DFT results

Formula & Space group & Case & Theory & Result \\
\hline
orthorhombic Zn3SSeTe & Imm2 & - & GGA-PBEsol & volume 23 Å3/atom \\
C$_2$H$_5$N$_7$O$_4$ & P2$_1$/c & - & r²SCAN+D3(BJ) & min. optical phonon freq. at Γ (imag. as negative) 44.91 cm-1 \\
Zr6FeMg5 & Immm & - & r²SCAN & ΔH$_f$ 0.1 eV atom⁻¹ \\
Ag$_2$Al & Pmmn & -0.5% equibiaxial strain in (001) & MS2 & N(E) within ~0.2 eV of E$_F$ 0.310 states/eV per atom \\
LuNiSi & I4$_1$md & - & PBEsol+SOC & calculated E$_g$ 0.0 eV \\
CaUSi$_4$ & C2/c & - & SevenNet-0 (machine-learned potential) & arithmetic mean of the Voigt and Reuss shear moduli 25.73 GPa; Young's modulus (Voigt–Reuss–Hill average) 69.69 GPa; highest Γ-point phonon frequency of the simulation cell 389.9 cm-1; E − E(Pmma ordering) -0.617 meV per atom; VRH Poisson's ratio 0.354; polycrystalline longitudinal sound velocity 4.496 km s⁻¹ \\
C$_{10}$H$_{10}$Fe & P2$_1$/c & - & HSE06+D3 & lattice constant a 5.747 angstrom; cell length b 8.166 angstrom; unit cell dimension c 10.03 angstrom; mass density 1.600 g/cm^3; mean NN distance 1.124 angstrom; conventional unit cell angle β 124.9 deg \\
SnHg$_3$S$_4$ & P-43m & -1% equibiaxial strain in (001) & r²SCAN & volume 28 Å3/atom \\